Simulation summary

When RbMg4Mn6O15 (Im-3m, #229) is calculated with r²SCAN+U, the Vzz at the Rb nucleus is 0.00 ×10²¹ V/m², the Vzz at the Mg nucleus is 1.00 ×10²¹ V/m², the electric field gradient asymmetry η at the magnesium nucleus is 0.00, the absolute value of the nuclear quadrupole coupling constant of magnesium is 4.82 MHz, the highest NQR transition frequency for Mg is 1.44 MHz and the Vzz at the Mn nucleus is 1.95 ×10²¹ V/m².
We ran r2SCAN meta-GGA on FeNi3Ge (C2/c, #15) and found that its Vzz at the Fe nucleus is 1.48 ×10²¹ V/m², its electric field gradient asymmetry η at the iron nucleus is 0.08, its Vzz at the Ge nucleus is -1.36 ×10²¹ V/m², its electric field gradient asymmetry η at the germanium nucleus is 0.23, its absolute value of the nuclear quadrupole coupling constant of germanium is 6.45 MHz and its highest NQR transition frequency for Ge is 1.07 MHz.
When MnPd3In2 (Cmmm, #65) is calculated with r2SCAN meta-GGA, the Vzz at the Mn nucleus is -0.65 ×10²¹ V/m², the electric field gradient asymmetry η at the manganese nucleus is 0.40, the absolute value of the nuclear quadrupole coupling constant of manganese is 5.18 MHz and the highest NQR transition frequency for Mn is 1.51 MHz.
When Ni4BP (P4/mmm, #123) is calculated with r2SCAN meta-GGA, the Vzz at the Ni nucleus is -1.93 ×10²¹ V/m², the electric field gradient asymmetry η at the nickel nucleus is 0.86, the absolute value of the nuclear quadrupole coupling constant of nickel is 7.55 MHz, the highest NQR transition frequency for Ni is 4.22 MHz, the Vzz at the B nucleus is -0.19 ×10²¹ V/m² and the electric field gradient asymmetry η at the boron nucleus is 0.00.